r2SCAN predicts that Ag2AlBS4 (I-42m) has an atomic volume of 18.7 Å³/atom.
r²SCAN+rVV10 gives NaTl3Se4 (P4/mcc) a frequency of the lowest-lying optical mode of 15 cm-1, a highest phonon frequency at Γ with the non-analytical term correction of 201 cm-1 and a frequency of Na vibrating in phase with its periodic images of 99 cm-1.
r2SCAN predicts that MoSI (F-43m) has a density of 5.90 g/cc, a formation energy with respect to competing phases of -3 meV atom⁻¹ and an E_coh of 4.01 eV atom⁻¹.
r²SCAN+rVV10, for the best-conducting or the mean polarisation predicts that Li2AuBi2 (I41/amd) has an energy ħω_pl of the lowest plasma resonance (highest-conductivity or mean polarisation) of 11.61 eV.
r2SCAN predicts that beta-BaZn2P2 has an optical permittivity ε_opt of 10.63, a lowest zone-centre optical mode frequency of 66 cm-1 and a highest phonon frequency at Γ with the non-analytical term correction of 311 cm-1.
r2SCAN predicts that Li5ReO6 (P3112) has an electron DOS mass of 4.92 m_0, an electron effective mass in the lightest direction of 1.92 m_0, a largest principal value of the conduction-band effective mass tensor of 14.2 m_0, an energy separation to the next conduction band at the CBM of 0.15 eV, a DOS effective mass m_d* for holes of 8.26 m_0 and a hole effective mass in the lightest direction of 4.25 m_0.
r2SCAN predicts that Hf3Zr3N (R3) has a total magnetic moment per atom of 0.00 μ_B/atom.
r2SCAN predicts that Rb2SbF5 (Cmcm) has a density of 4.32 g/cc, a formation energy with respect to competing phases of -57 meV atom⁻¹ and an E_coh of 3.88 eV atom⁻¹.
r2SCAN gives LaPd3B (Pm-3m) a maximum zone-center phonon frequency without the nonanalytic correction of 391 cm-1 and a frequency of the lowest-lying optical mode of -66 cm-1.
r2SCAN predicts that SrMg2Al2N4 (P4/m) has a total magnetic moment per atom of 0.00 μ_B/atom.
rev-vdW-DF2 predicts that LiBH4 (I-4) has an E_f of -0.32 eV atom⁻¹. As measured, LiBH4 (Pnma) has a formation enthalpy of -190.8 kJ/mol (298 K).
rev-vdW-DF2 gives CsSnP (P63mc) a density of 4.68 g/cc and a formation energy with respect to competing phases of 9 meV atom⁻¹.
r2SCAN predicts that SnSe (P213) has a largest principal effective mass of holes of 0.24 m_0, an energy separation to the next band at the valence band maximum of 0.01 eV, a smallest vertical gap to the next band up among states near the conduction band edge of 0.00 eV, a closest approach in energy of the top valence band to the next lower band around the VBM of 0.00 eV and a max(⟨m_e*⟩, ⟨m_h*⟩) of 0.33 m_0. Experimentally, SnSe (orthorhombic, Pnma) has a hole mass of 0.15 m_e (density-of-states).
r²SCAN+rVV10 gives Na2Li2Cu4S5 (I-4m2) an E_f of -0.78 eV atom⁻¹.
PBEsol predicts that SrNbO3F (Cmc21) has an atomic volume of 14.2 Å³/atom.
linear response in PBEsol predicts that LaBe (P63/mmc) has an electron-phonon coupling parameter λ_el-ph of 0.39.